DFT results

1. ordered Sc$_{0.5}$In$_{0.5}$N [P-1], neutral point defect V$_\text{Sc}$ (site 2 of 2), 24-atom cell, from the pure elements: DFT (LDA) (remark: doubtful: it includes the strain energy of another functional's geometry) defect formation energy 9.60 eV
2. LuScNi2Sb2 [R3m], neutral Ni vacancy (next to 3 Lu, 4 Sb and 1 Sc), 24-atom cell, from the pure elements: DFT (r2SCAN) defect formation energy 0.75 eV
3. Ga6Al2P7As [P3m1], neutral Al vacancy (next to 4 P), 48-atom cell, from the pure elements: DFT (LDA) (remark: doubtful: it includes the strain energy of another functional's geometry) defect formation energy 5.07 eV
4. ordered W$_{0.5}$Mo$_{0.5}$S$_{0.5}$Se$_{1.5}$ [P3m1], neutral point defect V$_\text{Se}$ (site 3 of 3), 24-atom cell, from the pure elements: DFT (r2SCAN) (remark: doubtful: it includes the strain energy of another functional's geometry) defect formation energy 3.14 eV
5. Mg$_2$CdZn$_3$O$_6$ [P3m1], neutral point defect V$_\text{O}$ (site 4 of 6), 36-atom cell, from the pure elements: DFT (LDA) (remark: doubtful: it includes the strain energy of another functional's geometry) defect formation energy 4.62 eV
6. ordered W$_{0.5}$Mo$_{0.5}$S$_{1.25}$Se$_{0.75}$ [Pm], neutral point defect Se$_\text{Mo}$ (next to 5 S and 1 Se), 24-atom cell, from the pure elements: PBE+D3(BJ) defect formation energy 5.96 eV
7. ordered V$_3$Ge$_{0.5}$Si$_{0.5}$ [Pm-3], neutral point defect Si$_\text{Ge}$, 32-atom cell, from the pure elements: PW91 (remark: doubtful: it includes the strain energy of another functional's geometry) defect formation energy -0.49 eV
8. VWN$_2$ [Imm2], neutral point defect v$_\text{N}$, 32-atom cell, from the pure elements: DFT (r2SCAN) defect formation energy 2.25 eV
9. rutile germanium oxide, neutral point defect V$_\text{O}$, 24-atom cell, O-rich: PBE+D3 defect formation energy 4.33 eV
10. SnGe2SiO8 [C2/m], neutral O vacancy (next to 2 Ge and 1 Sn), 36-atom cell, from the pure elements: DFT-PBE (remark: doubtful: it includes the strain energy of another functional's geometry) defect formation energy 2.96 eV
11. KAlF$_4$ (potassium aluminum tetrafluoride) [P4/mbm], neutral point defect V$_\text{K}$, 24-atom cell, from the pure elements: SevenNet-l3i5 (machine-learned potential) defect formation energy 5.33 eV
12. Al$_6$P$_5$N [P31m], neutral point defect N$_\text{i}$, 36-atom cell, from the pure elements: rSCAN (remark: doubtful: it includes the strain energy of another functional's geometry) defect formation energy 1.06 eV
13. ordered Al$_{0.25}$In$_{0.5}$Ga$_{0.25}$As$_{0.5}$Sb$_{0.5}$ [Pmm2], neutral point defect V$_\text{In}$, 32-atom cell, from the pure elements: DFT-PBE (remark: doubtful: it includes the strain energy of another functional's geometry) defect formation energy 1.57 eV
14. W2Mo2S7Se [P3m1], neutral Mo vacancy (site 1 of 2), 36-atom cell, from the pure elements: PET-OMat-S+D3(BJ) (machine-learned potential) defect formation energy 6.37 eV
15. Pt$_2$Si (diplatinum silicide) [Fmmm], neutral point defect V$_\text{Pt}$, under +1.2% of biaxial strain in the (110) plane, 24-atom cell, Pt-rich: SevenNet-0 (machine-learned potential) defect formation energy 1.09 eV
16. MgCd4Se3Te2 [Cm], neutral Te vacancy (next to 4 Cd), 30-atom cell, from the pure elements: SevenNet-0+D3(BJ) (machine-learned potential) defect formation energy 2.21 eV
17. ordered Ga$_{0.5}$Al$_{0.5}$N [P3m1], neutral point defect V$_\text{Al}$, 36-atom cell, from the pure elements: PW91 (remark: doubtful: it includes the strain energy of another functional's geometry) defect formation energy 9.19 eV
18. TaC (tantalum monocarbide) [P6$_3$mc], neutral point defect C$_\text{i}$, 36-atom cell, Ta-rich: DFT-PBE defect formation energy 1.80 eV
19. Ga3AlP2As2 [R3m], neutral As-on-P antisite (site 2 of 2), 32-atom cell, from the pure elements: revTPSS (remark: doubtful: it includes the strain energy of another functional's geometry) defect formation energy 0.14 eV
20. WMoP3As [Cm], neutral P vacancy (next to 1 P), 36-atom cell, from the pure elements: DFT-PBEsol defect formation energy 3.39 eV
21. Si$_7$CGe$_6$ [P1], neutral point defect V$_\text{Ge}$ (site 2 of 6), 28-atom cell, from the pure elements: PET-MAD-S 1.6 (machine-learned potential) defect formation energy 2.77 eV
22. Co$_3$Al$_2$GeO$_8$ [Imm2], neutral point defect V$_\text{Co}$ (4-fold site), 28-atom cell, from the pure elements: DFT-PBEsol defect formation energy 0.17 eV
23. CoNiSi$_4$ [R-3m], neutral point defect Co$_\text{Ni}$, 48-atom cell, from the pure elements: DFT-PBEsol (remark: doubtful: it includes the strain energy of another functional's geometry) defect formation energy -0.42 eV
24. ordered Hf$_{1.5}$Ti$_{0.5}$CN [R3m], neutral point defect V$_\text{Hf}$ (site 1 of 3), 32-atom cell, from the pure elements: SevenNet-l3i5 (machine-learned potential) defect formation energy 5.53 eV